Simulation summary

Task: estimate the ωB97X-D3(BJ) result for the gas-phase TS for protolytic formation of WO(CH3O)2F2 from WO(CH3O)F3 and CH3OH with release of HF (via the spin-singlet route).
Answer: length of the W-F bond being cleaved 2.27 Å, breaking-bond W-F MBO 0.35, length of the H-O bond being cleaved 1.22 Å, breaking-bond H-O MBO 0.46, incipient W–O bond distance 2.03 Å and Mayer's bond order for the nascent tungsten-oxygen bond 0.70